Computed values

Formula & Symmetry & System & Method & Remark & Magnetic moment per atom [μB per atom] & experiment \\
\hline
CuGe3NiO8 & No. 8 & - & HISS & - & 0.23 & - \\
D03 Mn3Si & - & ε_[001] = -1.2%, uniaxial & WC & - & 0.29 & - \\
Cl6MnNa2Sn & No. 146 & constrained to the Na2MnSnBr6 lattice & DFT-r2SCAN & - & 0.50 & - \\
Ag5Rh & No. 123 & - & DFT-r2SCAN & - & 0.14 & - \\
La2MgO6V & No. 148 & - & M06-SX & - & 0.10 & - \\
L12 MnNi3 & - & ε_[110] = -2%, uniaxial & MVS & - & 1.40 & unstrained MnNi3 (Pm-3m): saturation moment per atom 1.015 μB (ordered, annealed 3 weeks at 470 C, extrapolated to infinite field and 0 K, specific magnetization) \\
C2Er2LaN & No. 164 & - & DFT-HSE06 & - & 1.33 & - \\
HfS4V & No. 187 & - & HSE06+D3(BJ) & - & 0.17 & - \\
Na2LiFe3O6 & C2/m & - & DFT-HSE06 & - & 1.25 & - \\
Mn2CoAl & F-43m & -0.5% uniaxial strain along [001] & DFT-r2SCAN & - & 2.00 & unstrained Mn2CoAl (inverse Heusler, F-43m): saturation moment per atom 0.5 μB \\
AlCo2Cr & No. 225 & -1% biaxial strain parallel to (001) & DFT (LDA) & - & 0.75 & unstrained AlCo2Cr (L2_1, Fm-3m): saturation moment per atom 0.375 μB (polycrystal, annealed 1200 K, 24 h) \\
CoFe & No. 38 & - & HSE12 & doubtful: it relaxed to a cell whose proportions differ from the given one's by over 8% & 2.66 & CoFe (ordered CsCl type, Pm-3m): saturation moment per atom 2.5 μB (298 K, atomically ordered, approximate value) \\
NiLi7 & Fm-3m & on the lattice of NiAg7 & OFR2 & - & 0.00 & - \\
BeMn3S4 & No. 8 & - & TASK & - & 0.00 & - \\
Ca2CoNi2 & No. 12 & - & DFT (LDA) & not the ground state & 0.00 & - \\
Ni2Si & No. 225 & constrained to the Ir2Si lattice & DFT (LDA) & - & 0.00 & - \\
Fe2Pt3 & No. 139 & - & BLYP & - & 1.39 & - \\
ordered YTiSn0.75Ge0.25 & No. 107 & - & DFT-r2SCAN & - & 0.19 & - \\
MnGa2In6 & P-62m & - & DFT (LDA) & - & 0.41 & - \\
CoNi & No. 221 & - & DFT-PBEsol & - & 1.18 & CoNi (Fm-3m): saturation moment per atom 1.2 μB (extrapolated to 0 K and infinite field, magnetic induction) \\
CeRbS2 & No. 166 & ε_[1-100] = +1.2%, uniaxial & DFT-r2SCAN & - & 0.25 & - \\
S2V & No. 160 & ε_[1-100] = -1.2%, uniaxial & r2SCAN+D3(BJ) & - & 0.32 & - \\
MnTe5 & No. 10 & - & AM05 & - & 0.00 & - \\
Fe2IrPb4RuSr2 & No. 21 & - & optB88-vdW & - & 0.48 & - \\
L12 AuNi3 & - & constrained to the AuCu3 lattice & DFT-HSE06 & - & 0.64 & unstrained Ni0.75Au0.25 (alloy, Fm-3m): saturation moment per atom 0.32 μB (quenched solid solution, from saturation magnetisation extrapolated to 0 K) \\
NaVI3 & P63/mmc & - & DFT-PBEsol & not the ground state & 0.60 & - \\
Fe5Ga & Cmmm & +1.6% biaxial strain in the (001) plane, other dimensions held & DFT (LDA) & - & 1.87 & - \\
Ba2Cu2CoO2Se2 & I4/mmm & - & DFT-r2SCAN & doubtful: the run may have ended in a false, metastable or unconverged electronic or spin state & 0.30 & - \\
DyIrSi3 & No. 107 & +2% strain along [100], no Poisson relaxation & DFT-r2SCAN & doubtful: the cells may be in different spin or electronic states, so their differences needn't come from the stated change & 0.94 & - \\
Co3Zn & No. 123 & - & DFT-r2SCAN & - & 1.30 & - \\
Cu3Ni & No. 12 & - & DFT-PBEsol & - & 0.00 & - \\
CaReF6 & R-3 & +1% biaxial strain in the (11-20) plane & DFT (LDA) & - & 0.38 & - \\